Calculated properties

hexagonal carborundum (P63/mmc), (10-10) facet, 5.0 Å thick film; DFT-LDA; surface energy: 3.27 J/m² [measured: SiC (phase not stated): mean surface energy = 2.8 J/m² (ceramic)]
rhombohedral RuCoNiPdSi8 (R3m); PET-OMat-S (machine-learned potential); bulk modulus: 147 GPa
NbP (I41md), (110) surface, 3.5 Å film; DFT (PBEsol); mean distance to the nearest neighbour: 2.443 Å; distance between the film's outermost nuclei: 2.762 Å; shortest distance between two atoms: 2.422 Å
orthorhombic Fe4Pt5Ni7 (Cmm2); DFT (r2SCAN); density of states within about 0.4 eV of the Fermi level: 0.591 states/eV per atom; spin polarisation near the Fermi level: -56.26 %; largest spin moment on one atom: 3.379 μB
tetragonal Fe2CoNi (P4/mmm); PW91; density of states within about 0.2 eV of the Fermi level: 1.179 states/eV per atom; mean Fermi velocity: 2.412 10⁵ m/s; spin polarisation near the Fermi level: -76.21 %; largest spin moment on one atom: 2.704 μB
tetragonal TiGeO4 (P-421m), (001) facet, 5.9 Å thick film; DFT (r2SCAN) (remark: doubtful: it includes the strain energy of another functional's geometry); surface energy: 1.19 J/m²
orthorhombic TiNbGa2 (Pmmm), (110) facet, 11.4 Å thick film; DFT (r2SCAN); work function: 4.60 eV
tetragonal Ti2ReB2 (P4/mbm), neutral boron self-interstitial (B(i)), calculated in a cell of 30 atoms; DFT (PBEsol); largest shift of a host atom: 0.307 Å
SnSi2CGe2 (Cm), (010) surface, 7.4 Å film; DFT (PBE); surface energy: 0.66 J/m²
hexagonal Mn3Ni3AsP2 (P-6), copper dopant on a nickel site (CuNi), 1 of 9 replaced; DFT (PBE) (remark: not the ground state); density of states within about 0.4 eV of the Fermi level: 0.697 states/eV per atom; spin polarisation near the Fermi level: -35.77 %; net spin moment of the cell: 21.52 μB; largest spin moment on one atom: 2.484 μB
orthorhombic Ba3Al2Si2 (Immm); DFT (r2SCAN) (remark: doubtful: it includes the strain energy of another functional's geometry); formation energy: -0.46 eV per atom
Ba3SrO2I4 (Cm); MACE-MPA-0 (machine-learned potential); bulk modulus: 23 GPa
tetragonal ordered Sc0.6In0.4N (I4/mmm); PET-OMat-S (machine-learned potential); volume: 12.2 Å³ per atom
elemental ruthenium, neutral interstitial hydrogen (H(i)), calculated in a cell of 36 atoms; DFT (r2SCAN); largest shift of a host atom: 0.037 Å
orthorhombic chromium(III) vanadate (Cmcm), (110) facet, 4.6 Å thick film; DFT (PBEsol); surface energy: 0.41 J/m²
tetragonal ordered Hf0.5Zr0.5C (P4/mmm), neutral zirconium on the hafnium site (ZrHf), 32-atom cell, chemical potentials of the pure elements; PET-OMat-S (machine-learned potential); formation energy: 0.17 eV
trigonal Ga2AlSb3 (P3m1), (11-20) facet, 8.8 Å thick film; DFT (PBE); ionization potential: 4.64 eV
rhombohedral BiSbSTe2 (R3m); hybrid DFT (HSE06); computed band gap: 0.78 eV
tetragonal dizinc titanate, antimony dopant on a titanium site (SbTi), 1 of 4 replaced; DFT (PBEsol) (remark: doubtful: two programs disagree under PBEsol); substitution energy: 5.71 eV
PdZnAl4 (R-3m), neutral Zn-on-Pd antisite, 24-atom cell, from the pure elements; WC (remark: doubtful: it includes the strain energy of another functional's geometry); formation energy: 2.00 eV
monoclinic ordered Al0.75Ga0.25As (Cm); PBEsol+D3; volume: 22.9 Å³ per atom
monoclinic Al2Cu (C2/m), (100) facet, 6.7 Å thick film; DFT-LDA; density of states within about 0.2 eV of the Fermi level: 0.514 states/eV per atom
trigonal PbSi5 (P3m1), antimony dopant on a lead site (SbPb), 1 of 4 replaced; LDA+SOC; density of states within about 0.4 eV of the Fermi level: 0.186 states/eV per atom
metallic silver, (001) facet, 6.1 Å thick film; MEAM (force field); surface energy: 0.97 J/m² [measured: Ag (Fm-3m): mean surface energy = 1.1 J/m²]
orthorhombic K2BiSbF12 (Cmmm); DFT (PBEsol); density: 3.812 g/cm³; mean distance to the nearest neighbour: 2.035 Å; lattice constant a: 7.441 Å; lattice constant b: 7.577 Å; mean distance from Bi to its 6 nearest neighbours: 2.012 Å; mean distance from Sb to its 6 nearest neighbours: 1.899 Å
HfTiSi4 (Amm2), (010) surface, 3.6 Å film; DFT (PBEsol); density of states within about 0.2 eV of the Fermi level: 1.168 states/eV per atom
B2 PdCu, (110) facet, 6.3 Å thick film; PET-MAD-S 1.6 (machine-learned potential); surface energy: 1.65 J/m²
NaMnSb (P4/nmm), neutral Mn vacancy, 24-atom cell; PW91; computed gap between filled and empty levels: 0.000 eV
hexagonal hafnium(III) nitride (P63/mmc), (10-10) facet, 8.2 Å thick film; rVV10; density of states within about 0.2 eV of the Fermi level: 0.355 states/eV per atom
tetragonal PtNiAl2 (I4/mmm), (100) facet, 10.4 Å thick film; DFT-LDA; work function: 4.84 eV
NaCl-type rubidium hydride, neutral rubidium vacancy (VRb), calculated in a cell of 32 atoms; DFT (PBEsol); net spin moment of the cell: 0.971 μB; largest spin moment on one atom: 0.036 μB
NaAgPdH4 (I-4m2); RPBE; formation energy: 0.03 eV per atom